First-principles data

[GGA-PBEsol] TaGa2Al (I4/mmm), (100) surface, 3.8 Å film: surface energy = 1.89 J/m2
[HSE] GaTaO₄ (gallium tantalum oxide) (C2/m), (001) surface plane, 12.8 Å film: theoretical smallest direct gap = 5.545 eV
[PBEsol+D3(BJ)] Cs₂Zn₂STe₂ (110) (C2/m), 8.2 Å film: ionization potential = 3.88 eV
[r²SCAN] ordered In₀.₄Ga₀.₂Al₀.₄Sb (100) (I-4m2), 8.9 Å film: electron affinity = 3.99 eV
[PET-MAD-S 1.6 (machine-learned potential)] Ti₄NbGe₃ (titanium niobium germanide) (I4/mcm) (remark: without LO-TO splitting): highest zone-center phonon = 297 cm-1
[GGA-PBEsol] LiMgPtSb (lithium magnesium platinum antimonide) (F-43m): formation energy = -0.62 eV/atom
[vdW-DF-C09] Ru-Ir compound Ru₉Ir₅ (P3m1): density of states within about 0.4 eV of the Fermi level = 0.890 states/eV per atom
[r²SCAN] Mg2Zn2S3Te (P3m1), neutral F interstitial, 32-atom cell (remark: doubtful: the moment doesn't fit the electron count, so bands are partly filled on this k-mesh): net spin moment of the cell = 0.559 μB, largest spin moment on one atom = 0.123 μB
[r²SCAN] TaW4 (I4/m), (100) surface, 7.1 Å film: mean distance to the nearest neighbour = 2.652 Å, distance between the film's outermost nuclei = 5.895 Å, shortest distance between two atoms = 2.581 Å
[r²SCAN] ordered Cd₀.₃₇₅Hg₀.₅Zn₀.₁₂₅Te (Pm), neutral Cd-site vacancy (V_{Cd}) (site 3 of 3), 32-atom cell: mean outward shift of the defect site's first shell of neighbours = -0.259 Å, largest shift of a host atom = 0.316 Å
[PBEsol+DMFT] MnFe2Co8Ni (Cmm2), (010) surface, 15.7 Å film: largest lasting moment of a d shell in the paramagnet = 2.601 μB, largest instantaneous moment of a d shell = 2.979 μB
[rev-vdW-DF2] PtGaSi (platinum gallium silicide) (P4/nmm), (100) surface plane, 10.3 Å film (remark: doubtful: it includes the strain energy of another functional's geometry): surface energy = 1.27 J/m2
[AM05] Co-Ga-Sn compound CoGaSn (Ima2) (remark: doubtful: it includes the strain energy of another functional's geometry): formation energy = -0.19 eV/atom
[HSE12] Sr-Pt-Sn compound Sr₂Pt₂Sn (P-1), substitutional Ca on the Sr site (Ca_{Sr}), 1 in 12: density of states within about 0.4 eV of the Fermi level = 0.378 states/eV per atom
[GGA-PBEsol] Mg3Pd2In (P4/mmm), (110) surface, 8.7 Å film: density of states within about 0.2 eV of the Fermi level = 0.478 states/eV per atom
[vdW-DF-cx] YZrGe (yttrium zirconium germanide) (P4/nmm), (100) surface plane, 8.3 Å film: density of states within about 0.2 eV of the Fermi level = 1.042 states/eV per atom
[HSEsol] Pt2Pd8Bi (C2/m), (100) surface, 6.9 Å film: density of states within about 0.2 eV of the Fermi level = 0.609 states/eV per atom
[OFR2] Sc2Pt3CuSi4 (P-4m2), neutral Pt vacancy (12-fold site), 40-atom cell: density of states within about 0.4 eV of the Fermi level = 0.430 states/eV per atom
[r²SCAN] Ba-Mg-Pt-Al compound BaMgPt₂Al (I-4m2), substitutional Fe on the Pt site (Fe_{Pt}), 1 in 10: lattice constant a = 4.338 Å, lattice constant c = 11.61 Å, mean distance from the doped site to its 5 nearest neighbours = 2.726 Å, change in volume per atom = 0.456 %
[r²SCAN+D3(BJ)-ATM] KInGe₂O₆ (001) (C2/c), 10.9 Å film: electron affinity = 4.17 eV
[DFT-LDA] La₂SbO₂ (100) (I4/mmm), 8.0 Å film (remark: doubtful: it includes the strain energy of another functional's geometry): surface energy = 0.92 J/m2
[PBEsol+DMFT] Sr₂AgCuO₄ (strontium silver copper oxide) (P4/mmm): largest lasting moment of a d shell in the paramagnet = 0.010 μB, largest instantaneous moment of a d shell = 0.361 μB, mass enhancement of the quasiparticles = 1.004
[r²SCAN] Ti3Zn3N (Fd-3m), B substituting for N, 1 in 4: lattice constant a = 11.46 Å, mean distance from the doped site to its 6 nearest neighbours = 2.191 Å, change in volume per atom = 1.589 %
[SOGGA11] ordered K₁.₅Na₀.₅CuAs (Pm), neutral As interstitial (Asᵢ), 32-atom cell (remark: doubtful): net spin moment of the cell = 0.498 μB, largest spin moment on one atom = 0.064 μB